Simulation summary

Crystal & Symmetry & System & Theory & Remark & Result \\
\hline
Ga$_{8}$TeSe$_{7}$ & P3m1, #156 & Vac$_\text{Se}$[0] center (site 5 of 7), 48-atom supercell & PBE+D3(BJ) & - & mean radial displacement of the defect's first coordination shell (positive outward) -0.375 Å; displacement d$_{max}$ of the most displaced host atom 0.375 Å \\
In5GaP6 & P-4m2 & neutral In vacancy (site 3 of 3), 24-atom cell & DFT (PBEsol) & - & mean radial displacement of the defect's first coordination shell (positive outward) -0.215 Å; displacement d$_{max}$ of the most displaced host atom 0.220 Å \\
CdHgTe$_{2}$ & R3m, #160 & Vac$_\text{Cd}$[0] center, 28-atom supercell & DFT (PBE) & - & mean radial displacement of the defect's first coordination shell (positive outward) -0.236 Å; displacement d$_{max}$ of the most displaced host atom 0.298 Å \\
Mg$_{2}$Cd$_{2}$Se$_{3}$Te & P3m1, #156 & Vac$_\text{Cd}$[0] center (next to 4 Se), 32-atom supercell & DFT (PBE) & - & mean radial displacement of the defect's first coordination shell (positive outward) -0.113 Å; displacement d$_{max}$ of the most displaced host atom 0.251 Å \\
silica & Ima2, #46 & Vac$_\text{O}$[0] center (site 2 of 3), 36-atom supercell & DFT (PBEsol) & - & mean radial displacement of the defect's first coordination shell (positive outward) -0.308 Å; displacement d$_{max}$ of the most displaced host atom 0.388 Å \\
Al2PAs & P-4m2 & neutral As vacancy, 32-atom cell & DFT (PBEsol) & - & mean radial displacement of the defect's first coordination shell (positive outward) -0.286 Å; displacement d$_{max}$ of the most displaced host atom 0.388 Å \\
InAl$_{4}$Sb$_{5}$ & Cm, #8 & Vac$_\text{Al}$[0] center (site 3 of 4), 30-atom supercell & DFT (PBEsol) & - & mean radial displacement of the defect's first coordination shell (positive outward) -0.316 Å; displacement d$_{max}$ of the most displaced host atom 0.390 Å \\
Al4HfZrC5 & R3m & neutral Hf-on-Al antisite (site 2 of 4), 33-atom cell & DFT (PBEsol) & - & mean radial displacement of the defect's first coordination shell (positive outward) 0.088 Å; displacement d$_{max}$ of the most displaced host atom 0.138 Å \\
TaMnAl$_{10}$ & P312, #149 & Vac$_\text{Al}$[0] center (site 4 of 5), 36-atom supercell & DFT (PBEsol) & - & mean radial displacement of the defect's first coordination shell (positive outward) -0.014 Å; displacement d$_{max}$ of the most displaced host atom 0.183 Å \\
Ca$_{3}$In$_{2}$As$_{4}$ & Pnnm, #58 & Vac$_\text{Ca}$[0] center (10-fold site), 36-atom supercell & DFT (PBEsol) & - & mean radial displacement of the defect's first coordination shell (positive outward) -0.012 Å; displacement d$_{max}$ of the most displaced host atom 0.268 Å \\
HfPtSe$_{4}$ & P-3m1, #164 & Hf$_\text{Pt}$[0] center, 24-atom supercell & rev-vdW-DF2 & - & mean radial displacement of the defect's first coordination shell (positive outward) 0.148 Å; displacement d$_{max}$ of the most displaced host atom 0.280 Å \\
Al$_{2}$PSb & R3m, #160 & P$_\text{Al}$[0] center (next to 3 P and 1 Sb), 28-atom supercell & DFT (PBEsol) & - & mean radial displacement of the defect's first coordination shell (positive outward) 0.046 Å; displacement d$_{max}$ of the most displaced host atom 0.128 Å \\
PtAuIn4 & R-3m & neutral Au-on-Pt antisite, 24-atom cell & DFT (PBEsol) & - & mean radial displacement of the defect's first coordination shell (positive outward) 0.051 Å; displacement d$_{max}$ of the most displaced host atom 0.052 Å \\
CaHfO$_{2}$F$_{2}$ & R3m, #160 & Vac$_\text{Ca}$[0] center, 24-atom supercell & DFT-LDA & - & mean radial displacement of the defect's first coordination shell (positive outward) 0.066 Å; displacement d$_{max}$ of the most displaced host atom 0.369 Å \\
sinoite (disilicon dinitride oxide) & - & Vac$_\text{O}$[0] center, 40-atom supercell & DFT (PBEsol) & - & mean radial displacement of the defect's first coordination shell (positive outward) -0.244 Å; displacement d$_{max}$ of the most displaced host atom 0.255 Å \\
TaWMo2N4 & P3m1 & neutral Mo-on-W antisite, 32-atom cell & DFT (PBEsol) & - & mean radial displacement of the defect's first coordination shell (positive outward) 0.011 Å; displacement d$_{max}$ of the most displaced host atom 0.022 Å \\
TiSiC$_{2}$ & R3m, #160 & Vac$_\text{C}$[0] center (next to 3 Si and 1 Ti), 64-atom supercell & DFT (PBEsol) & - & mean radial displacement of the defect's first coordination shell (positive outward) 0.036 Å; displacement d$_{max}$ of the most displaced host atom 0.206 Å \\
niobium oxyphosphate & P4/nmm, #129 & Vac$_\text{P}$[0] center, 28-atom supercell & DFT (PBEsol) & - & mean radial displacement of the defect's first coordination shell (positive outward) -0.187 Å; displacement d$_{max}$ of the most displaced host atom 0.378 Å \\
orthorhombic Li$_{2}$NiO$_{2}$ & - & Vac$_\text{O}$[0] center, 45-atom supercell & r2SCAN meta-GGA & - & mean radial displacement of the defect's first coordination shell (positive outward) 0.038 Å; displacement d$_{max}$ of the most displaced host atom 0.170 Å \\
Co$_{2}$NiSi$_{6}$ & C2/m, #12 & Vac$_\text{Ni}$[0] center, 36-atom supercell & r2SCAN meta-GGA & - & mean radial displacement of the defect's first coordination shell (positive outward) -0.064 Å; displacement d$_{max}$ of the most displaced host atom 0.070 Å \\
W$_{2}$S$_{3}$Se & P3m1, #156 & S$_\text{W}$[0] center (next to 6 S), 24-atom supercell & r²SCAN+D3(BJ) & - & mean radial displacement of the defect's first coordination shell (positive outward) 0.050 Å; displacement d$_{max}$ of the most displaced host atom 0.141 Å \\
Na$_{14}$Mn$_{2}$O$_{9}$ & P-3, #147 & Vac$_\text{Na}$[0] center (site 3 of 3), 25-atom supercell & r2SCAN meta-GGA & doubtful: the result may have an error that comes from the set-up or the analysis & mean radial displacement of the defect's first coordination shell (positive outward) -0.061 Å \\
K$_{2}$TaNbO$_{6}$ & P4/mmm, #123 & Vac$_\text{K}$[0] center, 30-atom supercell & DFT (PBE) & - & mean radial displacement of the defect's first coordination shell (positive outward) 0.024 Å; displacement d$_{max}$ of the most displaced host atom 0.102 Å \\
InGaP$_{2}$ & P3m1, #156 & Vac$_\text{In}$[0] center (site 1 of 2), 32-atom supercell & DFT-LDA & - & mean radial displacement of the defect's first coordination shell (positive outward) -0.292 Å; displacement d$_{max}$ of the most displaced host atom 0.346 Å \\
CdZnTe2 & P3m1 & neutral Te vacancy (next to 1 Cd and 3 Zn), 36-atom cell & r2SCAN meta-GGA & - & mean radial displacement of the defect's first coordination shell (positive outward) -0.182 Å; displacement d$_{max}$ of the most displaced host atom 1.831 Å \\
W$_{3}$MoS$_{4}$Te$_{4}$ & Pm, #6 & Vac$_\text{W}$[0] center (next to 2 Mo, 1 S and 5 Te), 24-atom supercell & r²SCAN+D3(BJ) & - & mean radial displacement of the defect's first coordination shell (positive outward) -0.010 Å; displacement d$_{max}$ of the most displaced host atom 0.484 Å \\
wurtzite cadmium telluride & P6$_{3}$mc, #186 & Vac$_\text{Te}$[0] center, 36-atom supercell & DFT (PBE) & - & mean radial displacement of the defect's first coordination shell (positive outward) -0.307 Å; displacement d$_{max}$ of the most displaced host atom 0.761 Å \\
Ge$_{3}$Si$_{13}$ & Pm, #6 & Vac$_\text{Si}$[0] center (site 10 of 13), 32-atom supercell & DFT (PBE) & - & mean radial displacement of the defect's first coordination shell (positive outward) -0.071 Å; displacement d$_{max}$ of the most displaced host atom 0.412 Å \\
NbWAlC & P-6m2, #187 & Nb$_\text{W}$[0] center, 32-atom supercell & r2SCAN meta-GGA & - & mean radial displacement of the defect's first coordination shell (positive outward) 0.020 Å; displacement d$_{max}$ of the most displaced host atom 0.064 Å \\
Si$_{3}$Ge$_{3}$N$_{8}$ & Pm, #6 & Vac$_\text{Ge}$[0] center (site 2 of 3), 28-atom supercell & DFT (PBE) & - & mean radial displacement of the defect's first coordination shell (positive outward) 0.023 Å; displacement d$_{max}$ of the most displaced host atom 0.215 Å \\
Al2Cu & C2/m & neutral Cu-on-Al antisite (next to 6 Al and 6 Cu), 36-atom cell & DFT (PBE) & - & mean radial displacement of the defect's first coordination shell (positive outward) -0.030 Å; displacement d$_{max}$ of the most displaced host atom 0.136 Å \\
Cd$_{2}$SSe & P3m1, #156 & Vac$_\text{Se}$[0] center (site 3 of 3), 36-atom supercell & DFT (PBEsol) & - & mean radial displacement of the defect's first coordination shell (positive outward) -0.520 Å; displacement d$_{max}$ of the most displaced host atom 0.605 Å \\